{"compound": "FeCo2Ni2", "space_group": "R3m, no. 160", "method": "DFT-PBEsol", "transverse wave speed cT in a polycrystalline solid [km/s]": 3.037, "θD from the mean sound velocity [K]": 462.1}
{"compound": "TaW6", "system": "slab cut parallel to the (10-10) plane, slab thickness ca. 10 Å, Miller indices {541} in the underlying cubic lattice, Nb substitution at the outermost W positions", "method": "DFT-HSE06", "density of states N(E) averaged over approximately EF ± 0.2 eV [states/eV per atom]": 0.546}
{"compound": "TiNiGe2", "space_group": "P4/nmm, no. 129", "system": "(101) surface, 10.1 Å slab", "method": "DFT-PBEsol", "γ_surf [J/m2]": 1.75}
{"compound": "RhAl6Ge2", "space_group": "P31m, no. 157", "system": "neutral aluminum-site vacancy (V_Al) (11-fold site), 54-atom supercell, referenced to the pure elements", "method": "DFT-HSE06", "remark": "doubtful: it includes the strain energy of another functional's geometry", "formation enthalpy [eV]": 0.63}
{"compound": "Sc9ZrAl2", "space_group": "P4/mmm, no. 123", "system": "neutral zirconium antisite on the scandium site (Zr_Sc) (site 3 of 4), 24-atom supercell, referenced to the pure elements", "method": "SCAN+rVV10", "remark": "doubtful: it includes the strain energy of another functional's geometry", "formation enthalpy [eV]": 0.04}
{"compound": "BaIrZnIn", "space_group": "R3m, no. 160", "system": "neutral barium self-interstitial (Ba_i), 32-atom supercell, referenced to the pure elements", "method": "DFT-PBEsol", "formation enthalpy [eV]": 0.98}
{"compound": "Mn3NiSe6", "space_group": "R-3", "method": "MACE-MPA-0 (machine-learned potential)", "ΔHf [eV atom⁻¹]": -0.45}
{"compound": "WTiO4", "space_group": "Pmc2_1, no. 26", "system": "fluorine atom occupying an oxygen lattice site (F_O) (next to 2 W), 1/16 substitution", "method": "optB88-vdW", "remark": "doubtful: the average over energy may be far from the value at the Fermi level itself, and can even change the other way", "density of states N(E) averaged over approximately EF ± 0.4 eV [states/eV per atom]": 0.372}